SiMe2(NMe2)2 adsorbed on β-Si3N4(0001) with 6.0 NH2 and 6.0 NH per nm², adsorbed without dissociation, 0.67/nm² / ωB97M-V//r²SCAN+rVV10 (remark: not checked against measurements) / adsorption energy (negative if bound): -0.64 eV